Calculated properties

oxygen vacancy in amorphous Ga–Zn–O (Ga:Zn = 5:1) (N = 174 atoms, sample 4, E_F − E_CBM = 0, with respect to ½O₂) was studied in DD-PBE0 (remark: a learned potential made the glass; not checked against measurements), where its formation energy of the most stable site plus percolation barrier for migration, charge +2 equals 6.49 eV.
H interstitial in amorphous In-Ga-O (In:Ga = 3:1) (N = 180 atoms, sample 6, E_F − E_CBM = 0, with respect to ½H₂) was studied in HISS (remark: a learned potential made the glass; the activation energy is too high, to judge by measurements; the highest saddle's energy is only estimated), where its formation energy of the most stable site plus percolation barrier for migration, charge +1 equals 0.32 eV.
Within HSE06 (relaxed in HSE06), amorphous indium gallium zinc oxide (In:Ga:Zn = 4:1:1 in atomic ratio) with interstitial hydrogen (N = 174 atoms, sample 2, E_F − E_CBM = 0, with respect to ½H₂) (remark: a learned potential made the glass; the activation energy is too high, to judge by measurements) is found to have a formation energy of the most stable site plus percolation barrier for migration, charge +1 of 0.06 eV.
Within DD-PBE0, interstitial H in amorphous InGaZnO4 of low density (5.24 g/cm³) (168-atom sample no. 2, Fermi level at the conduction band minimum, against ½H2) (remark: a learned potential made the glass; the activation energy is too high, to judge by measurements) is found to have a formation energy of the most stable site plus percolation barrier for migration, charge +1 of 0.89 eV.
interstitial H in amorphous In-Zn oxide (In:Zn = 1:5) (150-atom sample no. 3, Fermi level at the conduction band minimum, against ½H2) was studied in DFT-r2SCAN (remark: a learned potential made the glass; the activation energy is too high, to judge by measurements), where its formation energy of the most stable site plus percolation barrier for migration, charge +1 equals -0.06 eV.
Within DFT-HSE06, oxygen vacancy in amorphous In–Ga–Zn–O (In:Ga:Zn = 1:1:4) (N = 156 atoms, sample 3, E_F − E_CBM = 0, with respect to ½O₂) (remark: a learned potential made the glass; not checked against measurements; the highest saddle's energy is only estimated) is found to have a formation energy of the most stable site plus percolation barrier for migration, charge +2 of 3.88 eV.
an O vacancy in amorphous In-Ga-Zn oxide (In:Ga:Zn = 3:1:1) (168-atom sample no. 4, Fermi level at the conduction band minimum, against ½O2) was studied in DFT-r2SCAN (remark: a learned potential made the glass; not checked against measurements; the highest saddle's energy is only estimated), where its formation energy of the most stable site plus percolation barrier for migration, charge +2 equals 2.86 eV.
interstitial H in amorphous In-Ga-Zn oxide (In:Ga:Zn = 2:1:1) (mean over samples, Fermi level at the conduction band minimum, against ½H2) was studied in HSE06 (relaxed in HSE06) (remark: a learned potential made the glass; the activation energy is too high, to judge by measurements), where its formation energy of the most stable site plus percolation barrier for migration, charge +1 equals 0.15 eV.
interstitial H in amorphous In-Ga oxide (In:Ga = 2:1) (180-atom sample no. 1, Fermi level at the conduction band minimum, against ½H2) was studied in DFT-HSE06 (remark: a learned potential made the glass; the activation energy is too high, to judge by measurements), where its formation energy of the most stable site plus percolation barrier for migration, charge +1 equals 0.00 eV.
an O vacancy in amorphous In-Ga-Zn oxide (In:Ga:Zn = 1:1:2) (162-atom sample no. 1, Fermi level at the conduction band minimum, against ½O2) was studied in DD-PBE0 (remark: a learned potential made the glass; not checked against measurements; corrected for the glass's own relaxation), where its formation energy of the most stable site plus percolation barrier for migration, charge +2 equals 4.61 eV.
oxygen vacancy in amorphous In–Ga–Zn–O (In:Ga:Zn = 1:3:6) (N = 154 atoms, sample 7, E_F − E_CBM = 0, with respect to ½O₂) was studied in HISS (remark: a learned potential made the glass; not checked against measurements), where its formation energy of the most stable site plus percolation barrier for migration, charge +2 equals 5.83 eV.
oxygen vacancy in amorphous In–Ga–O (In:Ga = 1:2) (N = 180 atoms, sample 4, E_F − E_CBM = 0, with respect to ½O₂) was studied in HSE06 (relaxed in HSE06) (remark: a learned potential made the glass; not checked against measurements; corrected for the glass's own relaxation), where its formation energy of the most stable site plus percolation barrier for migration, charge +2 equals 3.77 eV.
H interstitial in amorphous In-Zn-O (In:Zn = 1:2) (N = 156 atoms, sample 6, E_F − E_CBM = 0, with respect to ½H₂) was studied in DFT-HSE06 (remark: a learned potential made the glass; the activation energy is too high, to judge by measurements), where its formation energy of the most stable site plus percolation barrier for migration, charge +1 equals 0.18 eV.
oxygen vacancy in amorphous In–Ga–Zn–O (In:Ga:Zn = 3:2:1) (N = 174 atoms, sample 7, E_F − E_CBM = 0, with respect to ½O₂) was studied in DFT-HSE06 (remark: a learned potential made the glass; not checked against measurements), where its formation energy of the most stable site plus percolation barrier for migration, charge +2 equals 3.30 eV.
an O vacancy in amorphous In-Zn oxide (In:Zn = 5:1) (174-atom sample no. 3, Fermi level at the conduction band minimum, against ½O2) was studied in HSE06 (relaxed in HSE06) (remark: a learned potential made the glass; not checked against measurements; corrected for the glass's own relaxation), where its formation energy of the most stable site plus percolation barrier for migration, charge +2 equals 2.40 eV.
Within DD-PBE0, an O vacancy in amorphous In-Ga-Zn oxide (In:Ga:Zn = 5:1:6) (mean over samples, Fermi level at the conduction band minimum, against ½O2) (remark: a learned potential made the glass; not checked against measurements) is found to have a formation energy of the most stable site plus percolation barrier for migration, charge +2 of 3.62 eV.
H interstitial in amorphous Ga₂O₃ (N = 180 atoms, sample 4, E_F − E_CBM = 0, with respect to ½H₂) was studied in HSE06 (relaxed in HSE06) (remark: a learned potential made the glass; the activation energy is too high, to judge by measurements), where its formation energy of the most stable site plus percolation barrier for migration, charge +1 equals 1.26 eV.
H interstitial in amorphous Ga-Zn-O (Ga:Zn = 2:1) (N = 168 atoms, sample 5, E_F − E_CBM = 0, with respect to ½H₂) was studied in HSE06 (relaxed in HSE06) (remark: a learned potential made the glass; the activation energy is too high, to judge by measurements), where its formation energy of the most stable site plus percolation barrier for migration, charge +1 equals 1.01 eV.
oxygen vacancy in amorphous In–Ga–Zn–O (In:Ga:Zn = 2:1:3) (mean over samples, Fermi level at the conduction band minimum, against ½O₂) was studied in DFT-HSE06 (remark: a learned potential made the glass; not checked against measurements), where its formation energy of the most stable site plus percolation barrier for migration, charge +2 equals 2.99 eV.
Within DD-PBE0, oxygen vacancy in amorphous Ga–Zn–O (Ga:Zn = 1:2) (N = 156 atoms, sample 5, E_F − E_CBM = 0, with respect to ½O₂) (remark: a learned potential made the glass; not checked against measurements) is found to have a formation energy of the most stable site plus percolation barrier for migration, charge +2 of 5.97 eV.